* missing O atom with H added, near the boundary of amorphous SiO2 on amorphous InGaZnO4, within non-crystalline InGaZnO4, 1.3 Å from interface no. 1: TASK (remark: one site in one model; a metastable level in HSE06; the passivant doesn't stay bonded at the defect; includes a wider rearrangement of the stack; the same calculation in HSE06 missed its lab check) (+2/+1) charge transition level above the VBM of amorphous InGaZnO4 1.39 eV